Calculated properties

DFT-PBEsol predicts that a neutral missing Te atom (v_Te) (next to 3 Ge and 3 Sc) in a sheet of GeBiScTe4 (28-site supercell, all Δμ = 0 relative to the elemental phases) has a ΔEf of 2.52 eV.
DFT-PBEsol predicts that a neutral missing Te atom (v_Te) (next to 3 Mn) in a sheet of Bi2MnTe4 (28-site supercell, all Δμ = 0 relative to the elemental phases) has a ΔEf of 2.23 eV.
MACE-MPA-0 (machine-learned potential) predicts that a neutral Mg antisite on the Ge site (Mg_Ge) in trigonal MgGeN2 (space group P3m1, no. 156) (36-site supercell, all Δμ = 0 relative to the elemental phases) has a ΔEf of 0.60 eV.
SevenNet-0 (machine-learned potential) gives a neutral Si vacancy (site 3 of 4) in Si (space group I-43m) (46-atom cell, from the pure elements) a ΔEf of 2.03 eV.
DFT-PBE predicts that a neutral S antisite on the Se site (S_Se) in a sheet of ordered GaSe0.5S0.5 (32-site supercell, all Δμ = 0 relative to the elemental phases) has a ΔEf of -0.13 eV.
DFT-r2SCAN gives a neutral S-on-Ag antisite in AgCuS (space group Cmcm) (24-atom cell, from the pure elements) a ΔEf of 0.90 eV.
DFT-PBEsol predicts that a neutral missing Zn atom (v_Zn) in rhombohedral ZnNiLa2O6 (space group R-3, no. 148) (40-site supercell, all Δμ = 0 relative to the elemental phases) (remark: doubtful) has a ΔEf of 4.70 eV.
DFT-PBE gives a neutral missing Hf atom (v_Hf) (site 4 of 5) in orthorhombic ordered Hf1.75Zr0.25CN (space group Fmm2, no. 42) (32-site supercell, all Δμ = 0 relative to the elemental phases) (remark: doubtful: it includes the strain energy of another functional's geometry) a ΔEf of 4.97 eV.
DFT-r2SCAN gives a neutral missing Co atom (v_Co) (next to 1 Hf, 4 Sb and 3 Ti) in rhombohedral ordered Hf0.5Ti0.5CoSb (space group R3m, no. 160) (24-site supercell, all Δμ = 0 relative to the elemental phases) (remark: doubtful: it includes the strain energy of another functional's geometry) a ΔEf of 2.07 eV.
DFT-PBE gives a neutral missing O atom (v_O) (site 4 of 5) in a sheet of Nb2O5 (O-rich limit, 28-atom supercell) (remark: doubtful: it includes the strain energy of another functional's geometry) a ΔEf of 5.06 eV.
DFT-r2SCAN gives a neutral In antisite on the Al site (In_Al) (4-fold site) in triclinic AlInO3 (space group P1, no. 1) (30-site supercell, all Δμ = 0 relative to the elemental phases) a ΔEf of 3.76 eV.
DFT (LDA) gives a neutral Sb vacancy in tetradymite-type Sb2SeTe2 (space group R-3m) (under +2% of biaxial strain in the (0001) plane, 35-atom cell, from the pure elements) (remark: doubtful: it includes the strain energy of another functional's geometry) a ΔEf of 2.13 eV.